Relaxed structures from a DFT study of C on Si's site near the interface of SiO2 on Si3N4

They can include metastable forms and reference structures, such as a clean host or a free molecule. Learned potentials proposed many of the starting structures, and made any amorphous part.

A periodic cell (CH11N81O75Si96), relaxed in r2SCAN:
264
Lattice="11.3 0 0 0 11.3 0 0.0291 0.0511 25.4063" pbc="T T T"
O 6.295 10.106 0.134
Si 6.835 8.575 0.232
N 1.856 6.4 0.331
Si 3.197 9.692 0.308
O 10.457 10.537 0.306
O 8.971 5.874 0.371
N 10.725 7.803 0.385
Si 9.624 2.261 0.68
O 4.965 5.895 0.848
N 4.157 8.332 0.844
N 1.653 9.21 0.846
O 11.056 2.968 0.985
Si 1.149 2.068 1.078
Si 6.119 4.783 1.081
N 3.757 11.118 1.075
N 8.273 3.088 1.267
Si 5.494 10.885 1.268
Si 3.453 3.894 1.367
Si 10.001 6.587 1.395
N 6.247 1.02 1.585
O 2.552 2.583 1.714
N 5.064 3.493 1.679
N 9.254 0.864 1.799
N 6.612 7.94 1.83
Si 10.61 11.113 1.851
Si 7.756 1.578 2.046
N 11.204 5.491 1.991
Si 1.528 6.115 1.967
N 0.674 0.876 2.185
N 2.721 4.99 2.409
N 7.094 5.261 2.435
Si 5.016 8.397 2.387
Si 1.287 9.167 2.55
Si 5.495 2.137 2.694
Si 8.021 3.87 2.791
N 10.971 9.761 2.831
N 5.195 10.041 2.795
N 9.142 7.089 2.888
H 10.254 9.048 2.923
Si 3.741 11.002 2.873
Si 7.385 6.905 2.952
N 1.463 7.526 3.072
N 7.052 2.525 3.389
Si 10.966 4.598 3.444
H 3.623 6.855 3.477
N 2.366 10.162 3.49
N 4.29 1.253 3.619
N 9.476 3.826 3.724
N 4.388 7.472 3.705
Si 0.698 1.672 3.819
N 0.861 3.408 3.75
Si 2.359 4.231 3.893
H 9.711 1.833 4.071
N 10.452 1.249 4.428
Si 9.648 6.706 4.528
N 11.149 5.979 4.632
N 6.818 7.362 4.584
Si 1.328 6.908 4.731
N 2.391 5.652 4.779
N 1.948 1.118 4.893
N 3.42 3.507 5.017
Si 3.515 1.841 5.103
N 8.432 5.536 5.112
Si 1.884 10.689 5.082
H 7.399 2.435 5.2
Si 5.236 7.19 5.168
Si 9.019 3.998 5.447
N 0.318 10.382 5.661
Si 10.273 0.284 5.769
N 9.262 7.761 5.847
Si 7.782 6.825 5.926
N 8.053 2.686 5.951
Si 3.303 4.972 5.989
N 4.864 5.646 6.032
N 1.833 7.693 6.222
N 3.07 10.124 6.222
N 8.91 10.661 6.272
H 10.847 4.97 6.358
H 5.552 10.655 6.404
N 10.169 4.271 6.643
N 5.059 8.257 6.564
N 4.17 1.511 6.68
Si 3.345 8.507 6.798
Si 9.289 9.064 6.896
Si 4.281 11.108 6.959
N 10.736 0.836 7.297
N 2.275 5.16 7.398
Si 5.792 5.252 7.443
N 7.004 6.535 7.406
Si 0.356 10.621 7.368
Si 7.462 2.466 7.546
N 6.058 3.523 7.65
Si 1.814 6.783 7.752
N 7.694 9.142 7.754
Si 7.979 10.879 7.752
N 6.792 0.849 7.915
Si 6.326 8.118 7.863
N 10.755 9.273 7.952
N 1.628 0.189 8.143
Si 4.666 2.531 8.085
Si 10.246 3.777 8.24
N 0.58 3.14 8.272
N 3.158 7.678 8.33
Si 0.525 1.475 8.404
N 8.921 2.696 8.502
Si 1.947 4.046 8.645
N 4.214 10.822 8.69
N 3.259 3.072 8.883
N 4.902 5.527 8.86
N 0.572 6.94 8.956
Si 5.659 0.353 9.235
N 8.874 11.157 9.193
Si 0.23 8.598 9.309
Si 4.289 7.002 9.447
Si 2.593 10.951 9.434
N 5.611 8.132 9.474
Si 9.398 1.456 9.597
N 10.21 4.839 9.588
H 5.267 4.968 9.623
N 5.093 1.842 9.709
N 1.688 9.536 9.874
N 11.083 1.255 9.97
H 9.344 4.843 10.107
N 1.689 4.807 10.18
Si 0.23 5.724 10.214
N 6.463 10.636 10.301
Si 3.566 2.284 10.421
N 2.412 0.979 10.67
Si 8.048 11.169 10.683
N 10.891 8.684 10.898
Si 5.856 9.132 10.851
N 8.431 1.572 10.992
N 3.844 6.488 11.038
H 8.781 7.05 11.054
Si 0.647 0.854 11.375
Si 2.912 5.012 11.36
Si 1.164 9.208 11.474
N 3.671 3.471 11.711
N 11.149 6.245 11.848
Si 9.962 7.542 11.778
O 7.027 8.74 11.943
N 4.451 9.181 11.915
N 8.698 10.747 12.24
Si 3.75 7.639 12.318
N 0.943 10.673 12.286
N 2.021 8.005 12.407
Si 9.078 1.161 12.502
N 10.779 1.591 12.599
O 2.217 5.406 12.789
O 5.619 4.753 12.901
Si 1.137 6.606 12.944
Si 7.423 9.941 13.012
N 6.078 11.071 13.04
Si 4.546 3.549 13.244
N 9.619 8.173 13.333
Si 4.6 10.252 13.323
H 10.185 8.995 13.52
O 3.256 11.143 13.535
O 5.428 2.259 13.599
O 8.05 1.621 13.699
N 4.655 7.055 13.747
Si 1.695 10.75 13.811
Si 6.02 5.975 13.889
O 7.465 6.771 13.877
Si 6.508 1.146 13.973
Si 0.123 1.893 14.13
O 1.235 3.058 14.146
O 0.824 6.876 14.525
Si 8.413 7.957 14.527
O 0.898 0.56 14.64
O 3.623 3.768 14.607
O 1.527 9.421 14.683
N 7.561 9.452 14.663
N 4.838 9.548 14.907
O 10.285 2.237 15.203
Si 4.515 7.915 15.243
O 6.223 5.162 15.288
Si 2.265 3.296 15.39
O 6.376 0.534 15.488
Si 1.529 8.015 15.464
Si 6.273 10.192 15.653
O 3.048 7.611 15.833
O 9.108 7.777 15.972
O 2.456 1.885 16.223
O 5.639 7.395 16.321
O 1.515 4.359 16.413
Si 6.339 5.959 16.687
Si 10.26 2.016 16.799
O 10.502 5.798 16.811
O 0.817 8.248 16.887
O 8.776 1.536 17.149
Si 9.3 6.79 17.234
O 0.111 0.993 17.258
O 7.824 6.092 17.331
O 6.142 9.964 17.267
Si 1.717 0.92 17.356
Si 0.218 4.676 17.381
O 1.978 10.595 17.46
O 10.579 3.384 17.566
O 5.464 5.087 17.685
Si 1.216 9.284 18.086
Si 8.006 1.786 18.539
O 4.713 2.804 18.467
O 7.316 3.252 18.562
Si 5.847 10.783 18.646
O 6.865 0.704 18.711
O 2.279 1.595 18.721
Si 5.85 3.927 18.727
O 9.67 7.51 18.653
O 11.084 9.722 18.719
O 4.393 0.175 18.803
O 0.646 5.128 18.856
Si 3.828 1.651 19.182
O 2.111 8.465 19.185
Si 9.992 8.842 19.541
O 9.09 1.516 19.7
O 8.577 9.567 19.814
O 6.059 9.873 19.976
O 5.866 4.731 20.123
O 3.881 6.622 20.087
Si 2.547 7.502 20.433
Si 0.759 5.017 20.463
O 3.863 2.093 20.735
O 1.824 3.83 20.739
O 1.359 6.475 20.879
Si 7.397 9.882 20.899
Si 4.886 5.692 20.98
O 10.65 8.71 21.031
Si 9.062 1.001 21.234
O 10.648 4.634 21.23
O 7.733 0.071 21.509
Si 3.149 3.32 21.514
O 10.309 11.332 21.57
O 2.948 8.437 21.709
O 4.045 4.619 21.832
O 5.767 6.635 21.926
O 9.159 2.397 22.046
O 7.258 8.788 22.089
Si 10.877 9.92 22.119
Si 10.108 3.656 22.45
O 1.155 10.223 22.357
O 2.769 2.708 22.932
Si 6.764 7.448 22.885
Si 2.218 9.158 22.948
O 0.136 3.038 23.091
O 8.046 6.536 23.292
O 10.138 9.429 23.469
O 9.271 4.376 23.637
Si 1.549 3.242 23.813
O 1.286 8.098 23.751
O 1.603 4.964 23.911
O 3.515 6.378 24.14
O 3.239 9.772 24.063
Si 8.29 5.387 24.422
N 6.009 7.742 24.4
H 9.58 1.849 24.702
C 2.528 5.563 24.765
O 1.547 2.055 24.931
O 6.882 4.778 25.004
Si 9.942 9.209 25.055
Si 4.617 7.101 25.176
O 3.176 4.417 25.258
Si 1.087 7.913 25.331
O 8.414 8.8 25.299

A periodic cell (CH11N81O75Si96, charge +3, net moment 1 μB), relaxed in r2SCAN:
264
Lattice="11.3 0 0 0 11.3 0 0.0291 0.0511 25.4063" pbc="T T T"
O 8.501 8.819 0.045
O 6.382 10.201 0.165
O 9.001 5.908 0.345
N 1.921 6.521 0.322
Si 6.951 8.69 0.269
Si 3.227 9.8 0.276
O 10.523 10.593 0.346
N 10.794 7.844 0.418
Si 9.563 2.184 0.608
O 11.022 2.842 0.842
O 5.04 6.023 0.799
Si 1.071 1.893 0.921
N 4.227 8.467 0.852
N 1.703 9.304 0.862
Si 6.121 4.837 1.023
N 3.782 11.202 1.062
O 2.493 2.597 1.218
N 8.282 3.081 1.233
Si 3.393 3.912 1.172
Si 5.514 10.967 1.256
Si 10.027 6.611 1.366
N 6.225 1.118 1.545
N 5.011 3.566 1.556
N 9.219 0.844 1.857
N 11.232 5.499 1.935
N 6.662 8.031 1.863
Si 10.607 11.122 1.9
Si 1.526 6.129 1.961
Si 7.733 1.606 2.056
N 0.673 0.891 2.232
N 2.714 4.959 2.304
N 7.105 5.294 2.389
Si 5.076 8.513 2.41
Si 5.458 2.239 2.62
Si 1.322 9.214 2.557
Si 8.029 3.897 2.717
N 5.227 10.154 2.809
Si 3.748 11.081 2.848
Si 7.417 6.924 2.919
N 9.173 7.063 2.902
H 10.288 9.037 2.939
N 10.994 9.763 2.863
N 1.509 7.548 3.041
N 7.013 2.613 3.357
Si 11 4.608 3.389
N 4.235 1.366 3.545
H 3.601 7.056 3.487
N 2.4 10.204 3.491
N 0.915 3.435 3.691
N 9.484 3.878 3.665
N 4.457 7.543 3.703
H 9.7 1.535 3.845
Si 0.714 1.709 3.816
Si 2.416 4.261 3.837
N 10.467 1.34 4.47
Si 9.708 6.726 4.537
N 11.202 5.982 4.605
N 6.881 7.25 4.6
N 2.47 5.697 4.706
Si 1.372 6.926 4.703
N 1.952 1.156 4.91
N 3.439 3.54 5.002
Si 3.523 1.876 5.089
Si 1.901 10.726 5.081
H 7.369 2.422 5.183
Si 5.271 7.157 5.155
N 8.56 5.51 5.264
Si 9.056 3.885 5.371
N 0.342 10.393 5.661
Si 10.295 0.301 5.763
N 8.044 2.652 5.924
N 9.299 7.776 5.851
Si 3.313 4.995 5.963
N 4.883 5.662 6.038
Si 7.839 6.832 5.985
N 1.862 7.707 6.198
N 3.095 10.148 6.213
H 10.945 4.872 6.26
N 8.931 10.676 6.265
H 5.57 10.619 6.424
N 10.228 4.22 6.577
N 5.075 8.23 6.571
N 4.203 1.523 6.652
Si 3.348 8.542 6.779
Si 9.326 9.092 6.899
Si 4.303 11.128 6.963
N 10.757 0.858 7.283
N 2.272 5.182 7.356
N 7.023 6.544 7.435
Si 0.378 10.641 7.365
Si 7.462 2.467 7.534
Si 5.808 5.256 7.461
N 6.068 3.534 7.634
Si 1.818 6.803 7.732
N 7.723 9.153 7.747
Si 8 10.898 7.754
N 6.802 0.855 7.906
Si 6.373 8.124 7.916
N 10.776 9.296 7.949
N 1.642 0.21 8.147
Si 4.67 2.541 8.075
N 0.561 3.185 8.226
Si 10.227 3.809 8.246
N 3.179 7.702 8.315
Si 0.533 1.497 8.396
N 8.922 2.719 8.48
Si 1.96 4.079 8.627
N 4.228 10.837 8.685
N 3.251 3.079 8.857
N 4.895 5.542 8.853
N 0.588 6.959 8.928
Si 5.672 0.366 9.243
N 8.893 11.184 9.191
Si 0.247 8.614 9.305
Si 2.614 10.977 9.44
N 10.194 4.904 9.546
Si 4.309 7.015 9.472
N 5.63 8.142 9.488
Si 9.405 1.487 9.605
H 5.222 4.96 9.62
N 5.095 1.861 9.688
N 1.725 9.529 9.856
N 11.104 1.316 9.96
H 9.338 4.898 10.085
N 1.689 4.824 10.157
Si 0.237 5.754 10.202
N 6.484 10.643 10.289
Si 3.572 2.303 10.422
N 2.422 0.998 10.661
Si 8.063 11.186 10.697
N 10.922 8.696 10.893
Si 5.877 9.146 10.877
N 8.442 1.592 10.991
N 3.844 6.494 11.04
H 8.791 7.09 11.021
Si 0.65 0.884 11.391
Si 2.91 5.014 11.366
Si 1.197 9.211 11.479
N 3.669 3.482 11.704
N 11.155 6.275 11.823
Si 9.954 7.567 11.78
O 7.06 8.747 11.94
N 4.466 9.178 11.912
N 8.714 10.766 12.244
Si 3.77 7.639 12.339
N 0.97 10.687 12.263
N 2.037 8.004 12.398
Si 9.086 1.185 12.515
N 10.793 1.611 12.597
O 2.201 5.403 12.781
O 5.601 4.746 12.939
Si 1.138 6.615 12.95
Si 7.451 9.939 13.03
N 6.098 11.063 13.032
Si 4.53 3.54 13.272
N 9.602 8.176 13.333
Si 4.616 10.254 13.324
O 3.269 11.139 13.522
O 5.405 2.234 13.571
H 10.214 8.951 13.578
O 8.041 1.645 13.686
N 4.657 7.056 13.762
Si 1.709 10.757 13.814
Si 6.014 5.954 13.94
O 7.456 6.753 13.909
Si 6.507 1.15 13.968
Si 0.12 1.901 14.153
O 1.21 3.081 14.198
O 0.816 6.891 14.518
O 0.905 0.563 14.624
O 3.605 3.744 14.623
Si 8.413 7.934 14.554
O 1.527 9.418 14.662
N 7.562 9.439 14.677
N 4.851 9.54 14.897
O 10.252 2.189 15.204
O 6.179 5.155 15.349
Si 4.513 7.911 15.269
Si 2.256 3.284 15.443
O 6.379 0.534 15.477
Si 1.519 8.024 15.473
Si 6.276 10.198 15.665
O 3.04 7.621 15.837
O 9.146 7.755 15.973
O 2.433 1.861 16.256
O 5.637 7.398 16.342
O 1.538 4.354 16.477
Si 6.335 5.963 16.745
Si 10.231 1.992 16.808
O 10.541 5.796 16.875
O 0.805 8.258 16.888
O 8.731 1.558 17.152
O 0.081 0.959 17.259
O 7.84 6.094 17.334
Si 9.321 6.78 17.256
O 6.097 9.971 17.262
Si 1.687 0.903 17.398
Si 0.229 4.646 17.438
O 1.98 10.581 17.504
O 10.575 3.361 17.56
O 5.481 5.145 17.806
Si 1.219 9.261 18.112
Si 7.956 1.786 18.543
O 4.656 2.82 18.482
O 7.268 3.253 18.626
Si 5.792 10.785 18.643
O 6.814 0.701 18.707
O 9.674 7.509 18.675
O 11.099 9.719 18.75
O 4.346 0.184 18.829
O 2.229 1.6 18.763
Si 5.8 3.922 18.802
O 0.639 5.034 18.944
Si 3.785 1.662 19.208
O 2.085 8.378 19.197
Si 9.978 8.856 19.541
O 9.044 1.47 19.693
O 8.558 9.591 19.757
O 6.01 9.821 19.936
O 5.747 4.623 20.258
O 3.809 6.515 20.261
Si 2.489 7.45 20.483
Si 0.723 4.962 20.55
O 3.844 2.092 20.77
Si 7.359 9.835 20.83
O 1.785 3.798 20.91
O 1.285 6.444 20.963
O 10.597 8.759 21.058
Si 8.918 0.984 21.226
Si 4.811 5.584 21.152
O 10.621 4.543 21.325
O 7.629 11.309 21.494
O 10.201 0.082 21.635
Si 3.103 3.229 21.643
O 2.896 8.462 21.709
O 8.852 2.416 22.004
O 7.289 8.685 21.982
O 3.984 4.522 22.071
O 5.717 6.535 22.095
Si 10.831 9.981 22.117
Si 9.989 3.498 22.421
O 1.115 10.303 22.353
O 11.189 2.494 22.871
Si 6.835 7.402 22.856
Si 2.203 9.25 22.915
O 2.662 2.42 22.978
O 8.109 6.468 23.252
O 10.152 9.466 23.503
Si 1.248 2.519 23.702
O 9.352 4.267 23.722
O 1.3 8.182 23.763
O 3.24 9.851 24.04
O 3.611 6.707 24.192
O 1.133 4.053 24.323
Si 8.352 5.344 24.399
N 6.197 7.86 24.406
H 9.404 1.685 24.676
O 1.226 1.341 24.834
O 6.914 4.792 24.98
C 2.872 5.984 24.996
O 3.215 4.74 25.098
Si 10.017 9.276 25.08
Si 4.831 7.319 25.201
Si 1.121 8.065 25.334

A periodic cell (CH11N81O75Si96, charge +4), relaxed in r2SCAN:
264
Lattice="11.3 0 0 0 11.3 0 0.0291 0.0511 25.4063" pbc="T T T"
O 8.514 8.8 0.042
Si 3.22 9.785 0.245
O 6.401 10.204 0.157
N 1.92 6.476 0.287
Si 6.964 8.688 0.258
O 10.512 10.579 0.333
O 8.985 5.911 0.352
N 10.805 7.828 0.396
Si 9.529 2.151 0.663
Si 1.125 2.093 0.783
O 5.08 6.051 0.815
N 4.231 8.463 0.831
N 1.705 9.273 0.831
Si 6.131 4.838 1.021
N 3.788 11.182 1.05
O 10.929 2.768 1.175
Si 3.399 3.861 1.172
Si 5.519 10.963 1.234
N 8.235 3.047 1.25
O 2.62 2.474 1.395
Si 10.025 6.612 1.353
N 6.204 1.11 1.568
N 5.029 3.576 1.574
N 9.176 0.787 1.856
N 11.223 5.499 1.929
Si 1.526 6.108 1.929
N 6.666 8.044 1.865
Si 10.619 11.133 1.865
Si 7.712 1.577 2.091
N 0.683 0.949 2.18
N 2.702 4.936 2.281
N 7.112 5.291 2.395
Si 5.063 8.488 2.386
Si 1.315 9.195 2.516
Si 5.452 2.248 2.634
Si 8.014 3.883 2.728
N 11.008 9.777 2.842
N 5.191 10.142 2.779
Si 3.736 11.111 2.831
Si 7.423 6.923 2.907
N 9.176 7.079 2.894
H 10.284 9.068 2.914
N 1.512 7.54 3.016
N 7.003 2.598 3.389
Si 10.988 4.608 3.38
N 2.37 10.239 3.447
H 3.628 6.994 3.466
N 4.253 1.349 3.569
N 0.905 3.452 3.716
N 9.471 3.88 3.672
N 4.444 7.542 3.697
Si 0.719 1.731 3.786
Si 2.413 4.261 3.821
H 9.696 1.626 3.867
N 10.473 1.336 4.439
Si 9.707 6.738 4.526
N 11.198 5.991 4.597
N 6.876 7.252 4.596
N 2.474 5.701 4.688
Si 1.371 6.926 4.677
N 1.949 1.166 4.893
N 3.439 3.543 4.99
Si 3.521 1.882 5.085
Si 5.263 7.16 5.15
Si 1.891 10.742 5.057
H 7.371 2.447 5.177
N 8.561 5.533 5.257
Si 9.057 3.911 5.377
N 0.333 10.409 5.647
Si 10.285 0.313 5.737
N 9.29 7.797 5.839
N 8.046 2.67 5.926
Si 3.309 4.997 5.947
N 4.877 5.664 6.032
Si 7.838 6.842 5.979
N 1.855 7.716 6.176
N 3.089 10.156 6.184
H 10.953 4.871 6.258
N 8.928 10.695 6.264
H 5.566 10.639 6.412
N 10.243 4.211 6.574
N 5.075 8.24 6.551
N 4.193 1.533 6.654
Si 3.347 8.542 6.756
Si 9.314 9.102 6.893
Si 4.296 11.135 6.947
N 10.756 0.872 7.261
N 2.259 5.188 7.342
Si 0.374 10.647 7.349
N 7.019 6.554 7.428
Si 7.456 2.485 7.527
Si 5.803 5.266 7.453
N 6.061 3.543 7.634
Si 1.809 6.816 7.712
N 7.714 9.167 7.74
Si 7.988 10.907 7.742
N 6.801 0.866 7.91
Si 6.358 8.134 7.893
N 10.764 9.318 7.947
N 1.633 0.217 8.134
Si 4.663 2.551 8.071
Si 10.22 3.827 8.236
N 0.553 3.189 8.252
N 3.168 7.713 8.297
Si 0.526 1.501 8.392
N 8.916 2.734 8.48
Si 1.959 4.097 8.622
N 4.217 10.844 8.671
N 4.885 5.551 8.844
N 3.244 3.089 8.855
N 0.579 6.975 8.916
Si 5.659 0.37 9.236
N 8.88 11.209 9.187
Si 0.241 8.626 9.299
Si 2.606 10.983 9.428
N 10.188 4.917 9.539
Si 4.295 7.026 9.452
N 5.618 8.154 9.47
Si 9.388 1.514 9.611
H 5.223 4.98 9.614
N 5.083 1.864 9.684
N 1.711 9.546 9.851
N 11.089 1.308 9.95
N 1.684 4.842 10.149
H 9.325 4.93 10.068
Si 0.231 5.771 10.191
N 6.475 10.651 10.286
Si 3.564 2.315 10.418
N 2.407 1.009 10.649
Si 8.048 11.199 10.7
N 10.914 8.708 10.89
Si 5.873 9.146 10.861
N 8.429 1.602 10.997
N 3.838 6.504 11.027
H 8.782 7.102 11.022
Si 0.646 0.889 11.391
Si 2.907 5.024 11.359
Si 1.193 9.22 11.474
N 3.658 3.489 11.7
N 11.151 6.289 11.816
Si 9.947 7.578 11.777
O 7.055 8.748 11.929
N 4.463 9.182 11.901
N 8.706 10.772 12.244
Si 3.762 7.645 12.325
N 0.975 10.697 12.259
N 2.033 8.013 12.391
Si 9.084 1.195 12.52
N 10.79 1.619 12.592
O 2.204 5.418 12.776
O 5.589 4.747 12.934
Si 1.133 6.622 12.945
Si 7.444 9.932 13.024
N 6.096 11.062 13.029
Si 4.518 3.541 13.271
N 9.589 8.189 13.332
Si 4.611 10.256 13.306
O 3.266 11.13 13.535
O 5.395 2.231 13.555
H 10.234 8.925 13.611
O 8.033 1.65 13.685
N 4.664 7.066 13.753
Si 1.698 10.76 13.821
Si 6.016 5.946 13.937
O 7.451 6.756 13.893
Si 6.499 1.157 13.965
Si 0.115 1.914 14.156
O 1.205 3.091 14.198
O 0.8 6.899 14.508
O 0.899 0.573 14.618
O 3.599 3.746 14.62
Si 8.408 7.923 14.558
O 1.504 9.418 14.654
N 7.534 9.424 14.675
N 4.864 9.529 14.882
O 10.239 2.185 15.2
O 6.183 5.155 15.344
Si 4.509 7.894 15.273
Si 2.25 3.289 15.45
O 6.368 0.534 15.469
Si 1.501 8.027 15.473
Si 6.271 10.206 15.686
O 3.03 7.628 15.816
O 9.142 7.752 15.97
O 2.427 1.865 16.255
O 5.631 7.388 16.34
O 1.54 4.368 16.473
Si 10.229 1.991 16.811
Si 6.332 5.951 16.753
O 10.539 5.798 16.87
O 0.801 8.259 16.887
O 0.08 0.955 17.249
O 8.731 1.558 17.159
O 7.837 6.096 17.33
Si 9.321 6.778 17.262
O 6.065 9.975 17.27
Si 1.685 0.905 17.402
Si 0.23 4.651 17.441
O 1.984 10.582 17.491
O 10.582 3.361 17.551
O 5.473 5.128 17.8
Si 1.225 9.264 18.113
O 4.644 2.815 18.511
Si 7.955 1.789 18.552
O 7.26 3.252 18.62
O 6.816 0.697 18.698
O 9.672 7.517 18.669
O 11.105 9.722 18.745
Si 5.784 10.792 18.668
O 2.22 1.598 18.768
Si 5.793 3.915 18.814
O 4.338 0.185 18.858
O 0.64 5.04 18.942
Si 3.77 1.661 19.239
O 2.101 8.377 19.181
Si 9.982 8.862 19.538
O 9.04 1.489 19.707
O 8.565 9.603 19.75
O 6.02 9.827 19.951
O 3.817 6.504 20.249
O 5.756 4.625 20.263
Si 2.504 7.448 20.469
Si 0.728 4.972 20.55
O 3.816 2.081 20.802
Si 7.377 9.844 20.837
O 1.792 3.813 20.914
O 1.293 6.456 20.955
O 10.603 8.755 21.05
Si 8.945 0.991 21.24
Si 4.812 5.579 21.157
O 10.626 4.57 21.329
O 7.654 11.315 21.505
O 10.228 0.082 21.628
Si 3.084 3.227 21.676
O 2.923 8.463 21.687
O 8.919 2.407 22.042
O 7.31 8.685 21.978
O 3.985 4.519 22.079
O 5.718 6.541 22.091
Si 10.846 9.976 22.106
O 1.131 10.293 22.334
Si 10.041 3.514 22.444
Si 6.846 7.4 22.844
O 11.295 2.592 22.881
Si 2.218 9.242 22.89
O 2.652 2.448 23.024
O 8.113 6.46 23.246
O 10.165 9.453 23.489
O 9.381 4.278 23.739
O 1.319 8.162 23.73
Si 1.267 2.395 23.815
O 3.254 9.844 24.018
O 3.631 6.699 24.184
Si 8.357 5.34 24.395
N 6.21 7.866 24.396
H 9.527 1.729 24.692
O 1.187 1.126 24.874
O 1.233 3.485 25.026
O 6.921 4.781 24.979
C 2.912 5.95 24.99
O 3.316 4.741 25.111
Si 10.025 9.263 25.063
Si 4.847 7.312 25.183
Si 1.13 8.026 25.296
